Simulation summary

A surface O atom (bonded to 2 Ta, and to Ti of the adsorbate; 2.6 Å below the adsorbate-free surface's top heavy atom) beside the adsorbed product of the step O-H* + Ti(NMe2)4 → O-Ti(NMe2)3* + HNMe2 on amorphous Ta2O5 with 4.7 OH per nm² (coverage 0.79 per nm²) was studied in r2SCAN+rVV10 (remark: one small patch, and a learned potential made the glass; the surface is metastable, as it has a lower form; the product may have lower forms), where its length of the shortest oxygen–tantalum bond equals 1.81 Å, its distance from O to its farthest bonded Ta neighbor equals 2.18 Å and its O(surface)-Ti(adsorbate) bond distance equals 2.66 Å.